[DFT (PBE)] Hf₃Si₃N₈ (#6): mean distance d_avg of the 4 nearest atoms from the Hf site = 2.045 angstrom